First-principles data

When a-Hf0.7B0.3O1.85 on top of WSe2 monolayer is calculated with r2SCAN meta-GGA (remark: a learned potential made the glass; this method failed its lab check), the density of the dielectric is 7.058 g/cm³ and the gate dielectric optical permittivity ε_opt is 3.530.
When the orthorhombic TiGe2(010)/hexagonal BN(0001) interface is calculated with r2SCAN+rVV10 (remark: this method failed a lab check: work of separation), the separation work is 0.32 J/m².
We ran r2SCAN with HSE06 band edges on the interface between crystalline Cr and a-Al2O3 (remark: a learned potential made the glass; doubtful) and found that its hole injection barrier is 4.198 eV.
When Pt(001)/ZnO(10−10) is calculated with r2SCAN+rVV10, the interface spacing is 1.96 Å.
When As substituting for Si at the IrSi(001)/Si(111) interface (0.65×10¹⁴ atoms/cm²) is calculated with r2SCAN meta-GGA (remark: an idealized interface; this method failed its lab check), the electron Schottky barrier height shift, doped minus undoped is -0.25 eV.
We ran r2SCAN+rVV10 with HSE06 band edges on P-43m Cu3TaS4(110) on Fd-3m Ge(110) and found that its VBO (film relative to the substrate) is -1.56 eV and its CBO (film relative to the substrate) is 0.61 eV.
We ran a dielectric-dependent hybrid + SOC on β-Ga1.5Al0.5O3/β-Al0.25In0.5Ga1.25O3 (substrate: β-Ga2O3(010)) and found that its CBO (second layer relative to the first layer) is -0.777 eV, its calculated band gap E_g of the first layer is 5.440 eV and its calculated band gap E_g of the second layer is 4.582 eV.
When the TiSi2(111) (Fddd)/hexagonal Pt2Si3(10-10) interface is calculated with r2SCAN+rVV10, the separation work is 2.23 J/m², the shortest nearest-neighbour distance across the interface is 2.37 Å and the V_CPD is -0.39 eV.
We ran r2SCAN with HSE06 band edges on a Zr3Cu4Si2 contact to GaAs(110) (remark: this method failed its lab check) and found that its electron injection barrier is 0.51 eV and its hole injection barrier is 0.71 eV.
We ran r2SCAN+rVV10 with HSE06 band edges on rhombohedral LaCuO2(01-12) on a rhombohedral ScCl3(0001) substrate and found that its VBO (film relative to the substrate) is 3.37 eV and its CBO (film relative to the substrate) is 2.04 eV.
When tetragonal CsN3(100) on a wurtzite-stannite Cu2CdSiS4(010) substrate is calculated with r2SCAN+rVV10 with HSE06 band edges, the VBO (film relative to the substrate) is -1.62 eV and the CBO (film relative to the substrate) is 1.42 eV.
When C2221 Y3TaO7(010) on Pna21 CdP2(100) is calculated with r2SCAN+rVV10 with HSE06 band edges, the VBO (film relative to the substrate) is -2.06 eV and the CBO (film relative to the substrate) is 0.89 eV.
We ran r2SCAN+rVV10 with HSE06 band edges on rhombohedral LaAlO3(10-14) on a cubic SiGe(110) substrate and found that its VBO (film relative to the substrate) is -4.79 eV and its CBO (film relative to the substrate) is -0.55 eV.
We ran r2SCAN+rVV10 with HSE06 band edges on cubic CdTe(110) on a zircon GdVO4(100) substrate (remark: 4f levels left out) and found that its VBO (film relative to the substrate) is 3.31 eV and its CBO (film relative to the substrate) is 0.14 eV.
When the interface between crystalline Mo3VC4 and a-Al2O3 is calculated with r2SCAN with HSE06 band edges (remark: a learned potential made the glass; doubtful), the hole injection barrier is 3.925 eV.
When a-Al0.5B0.5O0.91N0.39 on top of GaN is calculated with r2SCAN meta-GGA (remark: a learned potential made the glass), the density of the dielectric is 2.321 g/cm³ and the gate dielectric optical permittivity ε_opt is 2.659.
When a-Ca0.6Al0.4O1.2 on top of 4H-SiC is calculated with r2SCAN with hybrid band edges (remark: a learned potential made the glass), the valence-edge offset (barrier for holes) is 2.696 eV.
We ran r2SCAN+rVV10 with HSE06 band edges on body-centered cubic Ta(111)/apatite Ca5P3O12F(0001) (remark: this method failed a lab check: a barrier's change between two metals on one substrate) and found that its electron injection barrier is 2.67 eV and its hole injection barrier is 4.88 eV.
We ran a dielectric-dependent hybrid + SOC on SrSnO3/BiScO3 (substrate: SrSnO3(001)) and found that its VBO (first layer relative to the second layer) is -1.360 eV, its calculated band gap E_g of the first layer is 4.281 eV and its calculated band gap E_g of the second layer is 3.468 eV.
When the monoclinic La2Si2O7(011)/cubic MgSe(100) interface is calculated with r2SCAN+rVV10, the separation work is 0.82 J/m², the shortest nearest-neighbour distance across the interface is 2.05 Å and the interface dipole is -3.20 eV.
When cubic TmMg(111)/orthorhombic Ba5Sb4(201) is calculated with r2SCAN+rVV10 with HSE06 band edges (remark: this method failed a lab check: a barrier's change between two metals on one substrate; 4f levels left out), the electron injection barrier is 0.27 eV and the hole injection barrier is 0.44 eV.
We ran r2SCAN+rVV10 on the monoclinic Nb2O5(100)/orthorhombic Ge2ON2(110) interface and found that its separation work is 2.01 J/m², its shortest nearest-neighbour distance across the interface is 1.81 Å and its interface dipole is 0.36 eV.
As measured, the interface of Ge with GaAs has a conduction band offset of 0.268 eV (GaAs's edge is the higher, 300 K). When GaAs/Ge (substrate: Ge(110)) is calculated with HSE06 + SOC (remark: this method failed a lab check: barrier for electrons), the CBO (second layer relative to the first layer) is -0.008 eV.
We ran r2SCAN meta-GGA on crystalline Nb3TaC4 on amorphous Al2O3 with 7 O/nm² between them (remark: a learned potential made the glass; this method failed its lab check) and found that its effective workfunction Φ_eff is 4.547 eV.